Calculated properties

Within DFT-r2SCAN, La3Zn8Ga3 (C2/m) is found to have a DOS at E_F of 0.38 per eV per atom. hexagonal Hf3Pd3Al2 (#193) was studied in DFT-r2SCAN, where its DOS at E_F equals 0.50 per eV per atom. Ta3Mo2Rh (Cmmm) was studied in DFT-r2SCAN, where its DOS at E_F equals 0.38 per eV per atom. Within DFT-r2SCAN, tetragonal NaIrAs (#129) is found to have a DOS at E_F of 0.64 per eV per atom. Within DFT-r2SCAN, orthorhombic SrAuGa4 (#63) is found to have a DOS at E_F of 0.24 per eV per atom. Within DFT-r2SCAN, tetragonal Ni3Pt2Au (#123) is found to have a DOS at E_F of 1.06 per eV per atom. cubic Sc6ZrS8 (#225) was studied in DFT-r2SCAN, where its DOS at E_F equals 0.48 per eV per atom. Within r2SCAN+rVV10, CaMo6Te6 (P-6) is found to have a DOS at E_F of 0.15 per eV per atom. orthorhombic Y7Au2Te2 (#44) was studied in DFT-r2SCAN, where its DOS at E_F equals 0.66 per eV per atom. LaAcTh2Sb4 (P2/m) was studied in r2SCAN+rVV10, where its DOS at E_F equals 0.47 per eV per atom. Within DFT-r2SCAN, tetragonal Hf5VRu4 (#123) is found to have a DOS at E_F of 0.20 per eV per atom. Within DFT-r2SCAN, tetragonal Fe4Ir5Zn (#123) is found to have a DOS at E_F of 0.25 per eV per atom. Within DFT-r2SCAN, orthorhombic Cu2PdSi (#63) is found to have a DOS at E_F of 0.26 per eV per atom. Within DFT-r2SCAN, tetragonal Sc2FePd9 (#123) is found to have a DOS at E_F of 0.62 per eV per atom. Within DFT-r2SCAN, tetragonal Zr4IrSi (#124) is found to have a DOS at E_F of 1.07 per eV per atom. tetragonal La5AuGa4 (#123) was studied in DFT-r2SCAN, where its DOS at E_F equals 0.68 per eV per atom. Within DFT-r2SCAN, tetragonal Li4Pd2TlGe (#115) is found to have a DOS at E_F of 0.34 per eV per atom. orthorhombic Sc7S (#63) was studied in DFT-r2SCAN, where its DOS at E_F equals 0.75 per eV per atom. rhombohedral Ca2LaZn2Ge2 (#166) was studied in r2SCAN+rVV10, where its DOS at E_F equals 0.50 per eV per atom. Sr2Ni9Ga (Cmmm) was studied in DFT-r2SCAN, where its DOS at E_F equals 0.75 per eV per atom. V4Fe5Zn (P4/mmm) was studied in DFT-r2SCAN, where its DOS at E_F equals 0.84 per eV per atom. Ba3Al11 (Immm) was studied in DFT-r2SCAN, where its DOS at E_F equals 0.43 per eV per atom. Within DFT-r2SCAN, monoclinic Ca2Pt6P (#12) is found to have a DOS at E_F of 0.40 per eV per atom. Ca8Mg2Cu (C2/m) was studied in DFT-r2SCAN, where its DOS at E_F equals 1.09 per eV per atom. Within DFT-r2SCAN, tetragonal Ti2NbTe (#123) is found to have a DOS at E_F of 0.67 per eV per atom. monoclinic Pd2AgGa6 (#12) was studied in DFT-r2SCAN, where its DOS at E_F equals 0.31 per eV per atom. BaSn6Bi2 (C2/m) was studied in r2SCAN+rVV10, where its DOS at E_F equals 0.29 per eV per atom. Within DFT-r2SCAN, tetragonal Sc5AgGa4 (#123) is found to have a DOS at E_F of 0.61 per eV per atom. Within DFT-r2SCAN, tetragonal Hf2Ta2Rh (#139) is found to have a DOS at E_F of 0.93 per eV per atom. Within DFT-r2SCAN, hexagonal Ti3FeRh2Al3 (#189) is found to have a DOS at E_F of 0.38 per eV per atom. Within DFT-r2SCAN, orthorhombic Ca4CuZn3 (#25) is found to have a DOS at E_F of 0.67 per eV per atom. Within r2SCAN+rVV10, La5PdTe2 (Pbam) is found to have a DOS at E_F of 1.20 per eV per atom.